Computed values

Formula, Symmetry, Case, Functional, Result
Zn₃Ga₂Se₆, R3, ε_biax = -2% in the (101̄0) plane, HSE, calculated band gap 2.25 eV
Hf2SnO, Fdd2, -, r2SCAN+SOC, density of states within about 0.2 eV of the Fermi level 0.239 states/eV per atom
PdSn4, Ccce, +3% uniaxial strain along [100], r²SCAN, longest distance from Pd to its first shell of neighbours 2.823 Å; mean transverse strain -0.957 %
LiH₃NCl, P2₁, -, HSE06+D3, electron effective mass 0.51 m_e
Sr₂Pd₂Ag, Immm, -, r²SCAN, bulk modulus 59 GPa
CsKI₂O₆, Pm, ε_biax = -0.75% in the (001) plane, HSE, longest distance from K to its first shell of neighbours 3.763 Å; strain normal to the (001) plane 0.631 %
C22H12S2, P21, -, B3PW91, calculated band gap 2.56 eV
V₂Pt₂S₆TeSe, P1, "AFM, alternating (001) planes", r²SCAN, magnetic moment 0.00 μB/atom